[DFT (PBEsol)] Ti2TaV3C4 (P-3m1), at 16 GPa: D(E) averaged from about 0.2 eV below to about 0.2 eV above EF = 0.549 states/eV per atom, spin polarization near EF = 6.05 %, largest atomic spin magnetic moment = 0.374 μB
[PET-OMat-S (machine-learned potential)] Pt3S3TeSe2 (#8), biaxial ε∥ = +0.8%, (001) plane (remark: doubtful: it relaxed to a cell whose proportions differ from the given one's by over 8%): energy difference ΔE with respect to the unstrained lattice = 0.604 meV per atom, mean in-plane stress (negative in compression) = 0.559 GPa
[DFT (LDA)] NbLu3O7 (#62) (remark: doubtful): effective mass of electrons = 2.99 m_e
[PET-OMat-S+D3(BJ) (machine-learned potential)] InCuMgTe3 (#8): E_form = -0.37 eV atom⁻¹